Computed values

Calculations on Pt₄PdS₈ in R-3m, rhombohedral (evaluated at temperature T = 600 K) with DFT (r2SCAN) (remark: metallic, and in good metals electrons carry most of the heat; the lattice part leaves out scattering by electrons, so may be too high) yield a κ_lat of 1.2 W/mK, a lattice thermal conductivity κl in the absence of isotopic disorder of 1.3 W/mK, a lattice thermal conductivity at a grain size of 100 nm of 1.1 W/mK, a lattice thermal diffusivity αL of 0.61 mm²/s, an isochoric volumetric heat capacity of 2.05 MJ/(m³ K) and a mode-heat-capacity-weighted average anharmonic linewidth as a percentage of frequency of 7.6.

Calculations on MnO₂ in Fd-3m, cubic with r²SCAN+U yield a root-mean-square displacement of Mn along one axis at 298 K of 0.059 Å and a root-mean-square displacement of O along one axis at 298 K of 0.069 Å.

Calculations on IrAg₃F₇ in Cm, monoclinic with PBEsol+U (remark: signs depend on the cell's orientation) yield a piezoelectric polarisation per unit strain, e11 of 0.06 C/m2, a piezoelectric polarisation per unit strain, e12 of 0.31 C/m2, a piezoelectric polarisation per unit strain, e13 of 0.31 C/m2, a piezoelectric polarisation per unit strain, e15 of -0.21 C/m2, a piezoelectric polarisation per unit strain, e24 of 0.23 C/m2 and a piezoelectric polarisation per unit strain, e26 of 0.08 C/m2.

With DFT (r2SCAN), we obtain for CuBO₂ in I-42d, tetragonal a strongest IR peak position of 885 cm⁻¹, an intensity of the strongest IR band of 975 km/mol, a sum of infrared (IR) band intensities of 3686 km/mol and a frequency of the highest polar LO mode of 1062 cm⁻¹.